DFT results

formula & system & method & remark & result \\
\hline
Mo(C6H6)2 adsorbed on Ru(0001), with a quarter layer of O in hcp hollows (2×2) & coverage 0.99 per nm², intact & r2SCAN+rVV10 & at best metastable, as a reacted form is lower in r2SCAN+rVV10 & shortest interfacial H-Ru bond, adsorbate H to substrate Ru 2.41 Å; largest Δd(Mo-C) on adsorption 0.015 Å; largest Δd(C-H) on adsorption 0.010 Å \\
H adatom on CH$_{3}$-precovered, Al-terminated RuAl(100) (7.4 CH$_{3}$ per nm²) & 1.07 nm² cell & rev-vdW-DF2 & - & nearest-neighbour H_ads–Ru_surf distance 1.65 Å \\